DFT results

Compound, Space group, System, Functional, Remark, "κ_L (300 K, boundary MFP 20 nm) [W/m-K]", "κ_L (300 K, boundary MFP 100 nm) [W/m-K]", "κ_L (300 K, boundary MFP 1000 nm) [W/m-K]"
3C-SiC, F-43m, "Na interstitial, charge +1, no free-carrier scattering, 1e20 defects/cm³", PBEsol (partly with r2SCAN force constants) + T-matrix and Boltzmann transport, the same calculation in r2SCAN missed its lab check on dopants that give free carriers; the defect's scattering is probably a little low; may not be converged in the phonon mesh, 27.0, 59.5, 121